We ran DFT-r2SCAN on In4GaTe5 (Immm) and found that its average volume per atom is 29.3 Å^3/atom.
When a neutral Mo-on-W antisite (site 1 of 2) in NbW2MoTe8 (P3m1) (36-atom cell, from the pure elements) is calculated with optB88-vdW (remark: doubtful: it includes the strain energy of another functional's geometry), the E_f is -0.61 eV.
We ran DFT-PBEsol on the In_Mg defect in MgCN2 (magnesium carbodiimide) (P63/mmc) (1-in-18 replacement) (remark: doubtful) and found that its substitutional energy is 4.01 eV.
When Ba2SnGe (Amm2) is calculated with DFT-PBEsol (remark: without LO-TO splitting), the maximum zone-center phonon frequency (no LO-TO splitting) is 166 cm-1.